PBE0-D3(BJ)/SMD//B3LYP-D4 with no outer waters and a literature proton hydration energy run on deprotonation of [Cu(OH)3(H2O)] to [Cu(OH)4]⁻ and H⁺ in aqueous solution (remark: the same calculation in ωB97M-V/SMD missed its lab check; the method's mean absolute error on like measurements is 4.1 log units) finished: pKa at 25 °C = 4.5
r²SCAN-D4/SMD//B3LYP-D4 with no outer waters and a literature proton hydration energy run on the aqueous equilibrium [In(C6H5O2)(H2O)5]²⁺ ⇌ [In(C6H4O2)(H2O)4]⁺ + H2O + H⁺, ligand, in any protonation state: catecholate (remark: the same calculation in ωB97M-V/SMD missed its lab check; the method's mean absolute error on like measurements is 4.0 log units) finished: pKa at 25 °C = -3.5
PBE0-D3(BJ)/SMD//B3LYP-D4 with 12 explicit outer waters run on the aqueous equilibrium [Ru(NH3)3(H2O)3]³⁺ ⇌ [Ru(NH3)3(OH)(H2O)2]²⁺ + H⁺ (remark: the same calculation in ωB97M-V/SMD missed its lab check; the method's mean absolute error on like measurements is 2.2 log units) finished: pKa at 25 °C = -0.1
ωB97M-V/SMD//B3LYP-D4 with no outer waters and a literature proton hydration energy run on aqueous conversion of Ge(H3SiO4)(OH)3 and H2O into the Ge(H3SiO4)(OH)4⁻ anion and H⁺, ligand, in any protonation state: silicate (remark: this method missed its lab check; the method's mean absolute error on like measurements is 4.1 log units) finished: pKa at 25 °C = 6.5, standard Gibbs energy of reaction at 25 °C = 37.4 kJ/mol
LC-ωPBE-D3(BJ)/SMD//B3LYP-D4 with no outer waters and a literature proton hydration energy run on ionic dissociation of C4H7NO4 in liquid H2O yielding C4H6NO4⁻ + H⁺, ligand, in any protonation state: iminodiacetate (remark: the same calculation in ωB97M-V/SMD missed its lab check; the method's mean absolute error on like measurements is 3.8 log units) finished: pKa at 25 °C = 4.5
DLPNO-CCSD(T)/CBS//B3LYP-D4 plus ωB97M-V/SMD solvation with no outer waters and a literature proton hydration energy run on the aqueous equilibrium [Al(C5H7O2)(H2O)4]²⁺ ⇌ [Al(C5H7O2)(OH)(H2O)3]⁺ + H⁺, ligand, in any protonation state: acetylacetonate (remark: the same calculation in ωB97M-V/SMD missed its lab check; the method's mean absolute error on like measurements is 4.4 log units) finished: pKa at 25 °C = 1.7
ωB97M-V/SMD//B3LYP-D4 with no outer waters and a literature proton hydration energy run on aqueous deprotonation reaction [Zn(H2PO4)(H2O)5]⁺ → [Zn(HPO4)(H2O)5] + H⁺, ligand, in any protonation state: phosphate (remark: this method missed its lab check; the method's mean absolute error on like measurements is 4.1 log units) finished: pKa at 25 °C = 3.3, standard Gibbs energy of reaction at 25 °C = 18.9 kJ/mol
r²SCAN-D4/SMD//B3LYP-D4 with no outer waters and a literature proton hydration energy run on deprotonation of [Zr(H3SiO4)(OH)3(H2O)2] to [Zr(H3SiO4)(OH)4(H2O)]⁻ and H⁺ in aqueous solution, ligand, in any protonation state: silicate (remark: the same calculation in ωB97M-V/SMD missed its lab check; the method's mean absolute error on like measurements is 4.0 log units) finished: pKa at 25 °C = 8.7